Simulation summary

Crystal, Symmetry, Case, experiment, Functional, Remark, Result
MgTiPt2, P4/mmm, -, -, DFT-PBEsol, -, "c-axis Drude plasma frequency 5.938 eV; bulk resistivity × MFP, directional mean 11.21 10⁻¹⁶ Ω m²; basal-plane resistivity scaling figure of merit (ρ_0λ) 11.77 10⁻¹⁶ Ω m²; ρ_0λ along c 10.23 10⁻¹⁶ Ω m²; Hill-averaged Poisson ratio 0.281; longitudinal sound velocity v_l (polycrystalline) 4.590 km s⁻¹"
AgScSe2, I-42d, on the lattice of AgInSe2, -, HISS, -, calculated band-gap energy 2.95 eV
Ti2ZrAl6, "P6/mmm, #191", -, -, hybrid DFT (HSE06), -, density of electronic states g(E) within roughly 0.2 eV on either side of the Fermi level 0.512 states/eV per atom
Rb5H4Cl, "Immm, #71", -, -, DFT-PBEsol, -, CBM effective mass 0.57 m_0
InGa5P5Sb, P3m1, "+2.4% biaxial strain in the (0001) plane, other dimensions held", -, GFN1-xTB (tight binding), -, total energy per atom referenced to zero strain 13.07 meV/atom; mean in-plane stress σ_∥ (positive = tensile) 3.459 GPa
Ba2Y2AgAuSe2Te4, "Amm2, #38", -, -, DFT (r2SCAN), doubtful: it includes the strain energy of another functional's geometry, enthalpy of formation -1.57 eV atom⁻¹
MoNiAs, "P-62m, #189", -, -, TASK, -, calculated band-gap energy 0.00 eV
YLuH4S4Cl2, "Pm, #6", -, -, AM05, -, volume per atom 17.9 Å3/atom
HfZrSb, "C2/c, #15", -, -, DFT (r2SCAN), -, volume per atom 22.3 Å3/atom
mercury telluride, "F-43m, #216", -1.2% biaxial strain in the (001) plane, "HgTe (F-43m): thermal conductivity 2 W/(m K) (298 K, undoped); unstrained HgTe (sphalerite, F-43m): thermal conductivity 2 W/(m K) (300 K)", PET-MAD-S 1.6+D3(BJ) (machine-learned potential), -, "minimum optical phonon frequency ω_min at the Γ point (imaginary modes negative) 106.1 cm⁻¹; direction-averaged lattice contribution to the thermal conductivity at room temperature 1.173 W/m·K; κ_L perpendicular to c at room temperature 1.153 W/m·K; lattice thermal conductivity in the c direction at room temperature 1.213 W/m·K; mean phonon thermal conductivity κ_ph at room temperature, excluding phonon-isotope scattering 1.176 W/m·K"
Sc3Se2S2, "C2/m, #12", +1% biaxial strain in the (001) plane, -, hybrid DFT (HSE06), -, minimum optical phonon frequency ω_min at the Γ point (imaginary modes negative) 101.3 cm⁻¹
La2RuAgC, "P4/mmm, #123", -, -, DFT-PBEsol, -, basal-plane resistivity scaling figure of merit (ρ_0λ) 19.01 10⁻¹⁶ Ω m²; ρ_0λ along c 10.60 10⁻¹⁶ Ω m²; Hill-averaged Poisson ratio 0.327; longitudinal sound velocity v_l (polycrystalline) 4.437 km s⁻¹; shear sound speed (polycrystalline) 2.250 km s⁻¹; Debye temperature (elastic) 269.8 K